First-principles data

When SnWO5 in Pm is calculated with r²SCAN (remark: doubtful), the hole mass (harmonic mean over directions) is 2.100 m_e.
We ran RPBE on LaTaO4 in P2/c and found that its hole mass (harmonic mean over directions) is 1.950 m_e.
When KLaSn2O6 in P4/mmm (+2% biaxial strain parallel to (110), zero out-of-plane strain) is calculated with PBEsol+SOC (remark: doubtful), the hole mass (harmonic mean over directions) is 1.756 m_e.
We ran GGA-PBEsol on Ca3SiSe in Imma ((001)-plane biaxial strain: -1%) and found that its hole mass (harmonic mean over directions) is 0.576 m_e, its energy relative to the unstrained cell is 0.797 meV/atom and its mean in-plane stress, positive in tension is -0.434 GPa.